Cd2 Hf1 O6 Ti1 (R3) | HSE06 | calculated least direct gap 4.07 eV